DFT results

According to r2SCAN meta-GGA, CdIn3GeN5 (C2221, #20) has a bulk modulus B of 148 GPa. At the r2SCAN meta-GGA level, TmNb3MoS8 (P63/mmc, #194) shows a bulk modulus B of 83 GPa. At the r2SCAN meta-GGA level, Ta2FeOsAl2 (P4/mmm, #123) shows a bulk modulus B of 196 GPa. At the r2SCAN meta-GGA level, CaGaAlSi (P-3m1, #164) shows a bulk modulus B of 60 GPa. According to r2SCAN+U, LiCrV4O12 (C2/c, #15) has a bulk modulus B of 92 GPa. At the r2SCAN meta-GGA level, Sc2CoSi2 (C2/m, #12) shows a bulk modulus B of 121 GPa. According to r2SCAN+rVV10, CsZr4N5 (R3m, #160) has a bulk modulus B of 169 GPa. According to r2SCAN meta-GGA, KPd2 (P63/mmc, #194) has a bulk modulus B of 70 GPa. At the r2SCAN meta-GGA level, LaBe12Si (Fm-3c, #226) shows a bulk modulus B of 109 GPa. According to r2SCAN meta-GGA, NaCaReO5 (P4/nmm, #129) has a bulk modulus B of 52 GPa. According to r2SCAN meta-GGA, Pd8Te (I4/mmm) has a bulk modulus B of 170 GPa. At the r2SCAN+U+rVV10 level, Mo2O5F2 (P1) shows a bulk modulus B of 23 GPa. According to r2SCAN meta-GGA, Ru7RhGe12 (P21212, #18) has a bulk modulus B of 179 GPa. At the r2SCAN meta-GGA level, TiBeSi (P63/mmc, #194) shows a bulk modulus B of 142 GPa. According to r2SCAN+U, Y8CdMn7O24 (P-1, #2) has a bulk modulus B of 174 GPa. According to r2SCAN meta-GGA, NaAl3 (Cmcm, #63) has a bulk modulus B of 49 GPa. According to r2SCAN meta-GGA, Hf2ZrNi2 (C2/m, #12) has a bulk modulus B of 134 GPa. At the r2SCAN meta-GGA level, KAg3GaTa3O12 (P21/m, #11) shows a bulk modulus B of 192 GPa. At the r2SCAN meta-GGA level, ZrTi3O8 (P2/c) shows a bulk modulus B of 204 GPa. According to r2SCAN meta-GGA, ZnSc4In2SnS12 (P21, #4) has a bulk modulus B of 31 GPa. At the r2SCAN meta-GGA level, Hf2Zr2C3 (C2/m, #12) shows a bulk modulus B of 185 GPa. At the r2SCAN meta-GGA level, Ta7In2C6 (P-3m1, #164) shows a bulk modulus B of 224 GPa. At the r2SCAN meta-GGA level, CoRhGe2 (Pmc21, #26) shows a bulk modulus B of 160 GPa. According to r2SCAN+rVV10, Hf6Ga3Ge7Te2 (I-4m2, #119) has a bulk modulus B of 107 GPa. According to r2SCAN+rVV10, LiB4N4 (C2/m) has a bulk modulus B of 105 GPa. At the r2SCAN meta-GGA level, calcium ferrite-type NaCrTiO4 shows a bulk modulus B of 159 GPa. At the r2SCAN meta-GGA level, Ti17O32 (Imm2) shows a bulk modulus B of 180 GPa. At the r2SCAN meta-GGA level, CaY2Rh2GeSi2 (Cmcm) shows a bulk modulus B of 95 GPa. At the r2SCAN meta-GGA level, TaGa (Cmcm) shows a bulk modulus B of 184 GPa. According to r2SCAN meta-GGA, L12 Pd3Sn (Pm-3m) has a bulk modulus B of 167 GPa. At the r2SCAN meta-GGA level, Na2Mo2O7 (C2/m) shows a bulk modulus B of 30 GPa. According to r2SCAN+rVV10, ZnI2 (P-3m1) has a bulk modulus B of 22 GPa.